Simulation summary

GaNi₆Ti (P4/mmm, tetragonal)
functional: WC
density of states within about 0.4 eV of the Fermi energy: 0.816 states/eV per atom

AlFeLa₂O₆ (R-3, rhombohedral), neutral Al on the Fe site, 40-atom cell
functional: HSE06
remark: not the ground state
calculated largest gap near EF: 3.704 eV
calculated E_LUMO − E_HOMO: 3.704 eV
net spin magnetic moment per cell: 15 μB
max. atomic spin moment ms: 4.162 μB

Cu₂RuTi₃ (P4/mmm, tetragonal), neutral vacant Ti site (next to 4 Cu and 4 Ru), 24-atom cell
functional: HSE06
remark: doubtful
net spin magnetic moment per cell: 7.195 μB

PbCdSn2S4 (Pm), sheet, 1 layer
functional: HSE06
calculated band gap: 0.9 eV

BaTiO3 (C2221), Lu substituting for Ba (site 1 of 2), 1 in 6
functional: mBEEF
remark: doubtful: it includes the strain energy of another functional's geometry
substitution energy E_sub: 1.2 eV

Ag₄Fe₂SSe₇Sn₂ (Pm, monoclinic)
functional: PBEsol
remark: not the ground state
calculated band gap: 0.0 eV

ClI₂Li₃ (Imm2, orthorhombic), neutral vacant I site, 30-atom cell, from the pure elements
functional: PET-OMat-S (machine-learned potential)
ΔEf: 3.2 eV

Ba₂Bi₂Sn (Cc, monoclinic), substitutional Sr impurity at the Ba site (7-fold site), 1 in 12
functional: PBEsol
calculated E_LUMO − E_HOMO: 0.000 eV

Cd₃Mg₂Se₃Te₂ (R3m, rhombohedral)
functional: PBEsol
directional harmonic mean hole mass ⟨1/mh*⟩⁻¹: 0.240 m_e

Ag₄Al₃ (I4mm, tetragonal), substitutional Pb impurity at the Al site (site 1 of 3), 1 in 15
functional: r2SCAN
unit-cell parameter a: 2.884 Å
unit-cell parameter c: 28.77 Å
average distance from the impurity site to the 12 nearest atoms: 3.052 Å
relative change in mean atomic volume: 2.774 %

Mg₂S₄SeZn₃ (Imm2, orthorhombic)
functional: HISS
calculated largest gap near EF: 3.881 eV
calculated E_LUMO − E_HOMO: 3.881 eV

GaIn₃Se₃Te (R3m, rhombohedral), substitutional Sn impurity at the Ga site, 1 in 4
functional: rVV10
remark: doubtful: the moment doesn't fit the electron count, so bands are partly filled on this k-mesh
net spin magnetic moment per cell: 0.618 μB
max. atomic spin moment ms: 0.094 μB

Sc2C (P-3m1), Pb substituting for Sc, 1 in 18
functional: PBEsol
substitution energy E_sub: 1.6 eV

CoFeNi₂ (P-3m1, trigonal), (10-10) facet, 4.3 Å film
functional: PBEsol+DMFT
max. long-lived d moment (PM state): 2.456 μB
largest instantaneous d-shell magnetic moment: 2.707 μB

Mg₂PdPt (Cmmm, orthorhombic), neutral vacant Mg site, 32-atom cell
functional: PBEsol
density of states within about 0.4 eV of the Fermi energy: 0.236 states/eV per atom

AgAl₃ (P4/nmm, tetragonal), (110) facet, 6.1 Å film
functional: r2SCAN
density of states within about 0.2 eV of the Fermi energy: 0.406 states/eV per atom